hydroxylated monoclinic ZrO2(-111), with 4.5 bridging OH per nm², reaction O-H* + MoCl5 → O-MoCl4* + HCl at a full inhibitor layer of acetic acid (bound by AcOH + OH* → C2H3O2* + H2O; 4.5 per nm²), less one molecule per cell,, 1.33 nm² cell, gas at 10 Pa by transition-state theory on r²SCAN+rVV10 (remark: not checked against measurements; an unconfirmed saddle; with estimated vibrations) => log10 of the site-normalized net reaction rate in s⁻¹ at 250 °C, with competing channels neglected 3.0, log10 of the site-normalized net reaction rate in s⁻¹ at 400 °C, with competing channels neglected 2.3, log10 of the site-normalized net reaction rate in s⁻¹ at 550 °C, with competing channels neglected 1.8
OH-terminated amorphous Al₂O₃ (7.2 OH nm⁻²), reaction O-H* + HfCl4 → O-HfCl3* + HCl, 1.11 nm² cell by r²SCAN+rVV10 (remark: this method missed its lab check on barriers; includes a surface proton's move; one patch of a glass that a learned potential made; other bonds change too; the saddle may be that of another motion; the slab has a lower form) => activation barrier from the adsorbed state 0.92 eV
gas-phase dissociation TeCl(OEt) → Te(OEt) + Cl by B2GP-PLYP-D3(BJ)//ωB97X-D3(BJ) (remark: not checked against measurements) => bond dissociation energy at 0 K 2.69 eV
BF₃* on W(110) by rev-vdW-DF2 => shortest adsorbate-to-substrate F–W bond distance 2.34 angstrom, shortest adsorbate-to-substrate B–W bond distance 2.47 angstrom, longest F-B bond length in the adsorbate 1.43 angstrom
removal of one neutral NSi₂H₆ fragment from the free SiCl₃(NSi₂H₆)⁻ ion to leave SiCl₃⁻ by ωB97M-V//ωB97X-D3(BJ) (remark: not checked against measurements) => E_diss at 0 K 2.48 eV
gaseous GeFCl3⁻, doublet, anion of: trichlorofluorogermane by ωB97X-D3(BJ) => distance between the germanium and fluorine atoms 1.762 angstrom, shortest center-to-ligand Ge-Cl distance 2.221 angstrom, longest center-to-ligand Ge–Cl distance 2.347 angstrom, minimum bond angle θ(Cl–Ge–Cl) 103 degrees, widest angle at germanium between two Ge–Cl bonds 150 degrees, Cl-Ge-F bond angle (min.) 95 degrees
bare (001) surface of monoclinic WO₃, reaction MoO2Cl2 → MoO2Cl* + Cl* (dissociative adsorption), 1.08 nm² cell by r²SCAN+rVV10 => Bader charge of the reacting W atom at the transition state 3.13 e, Bader charge of the reacting O atom at the transition state -1.05 e, Bader charge of the reacting Mo atom at the transition state 2.60 e, Bader charge of the reacting Cl atom at the transition state -0.60 e
brookite TiO2 with 2 Al for Ti and 2 F for O in 8 formula units, lowest arrangement found, stress-free by HSE06 on r²SCAN+rVV10 geometries (remark: the same calculation in r2SCAN+rVV10 missed its lab check; these methods wrongly put other TiO2 phases below rutile; the brookite cell's phonons weren't tested) => total energy with respect to the rutile phase -15.1 meV per formula unit
diamond cubic Si, complex of carbon at an interstitial site and tin at a substitutional site, charge +1, spin 1/2, about Cs symmetry, nucleus: Sn with 4 Si at 2.55 to 2.70 Å, part of the defect, 3.88 Å from the atom with the most spin by PBEsol on HSE06 geometries (remark: sensitive to the k-mesh) => Voronoi atomic spin population ρ 0.002 electrons
gas-phase reaction Sn(iPr)(NMe2)3 → SnH(iPr)(NMe2)2 + MeN=CH2 by r²SCAN-D4//PBE0-D3(BJ) (remark: not checked against measurements) => reaction enthalpy change, ΔH_rxn (298 K) 103.0 kJ mol⁻¹
suspended 6-cation-layer-thick TiO₂ membrane cut parallel to the (001) plane of anatase (I41/amd), 2×2 cell, with 1 × (O replaced by 2 Cl) on each face per 57 Å² cell by r²SCAN+rVV10 (remark: not checked against measurements; these methods wrongly put other TiO2 phases below rutile) => energy relative to the bulk rutile (P42/mnm) phase and free HCl and H2O at 0 K 242.3 meV per cation, E_rel of the parent bulk (ref. bulk rutile, P42/mnm) -4.3 meV per cation
the reaction CH2C(C)CC* → CH2CCC* + C* on Ru(0001) by harmonic transition-state theory on rev-vdW-DF2 (remark: this method missed its lab check on barriers) => log10 of the forward rate coefficient in s⁻¹ at 200 °C 0.9, log10 of the forward rate coefficient in s⁻¹ at 300 °C 3.1, log10 of the forward rate coefficient in s⁻¹ at 400 °C 4.7, log10 of the backward rate constant in site⁻¹ s⁻¹ at 300 °C and unit coverages 0.9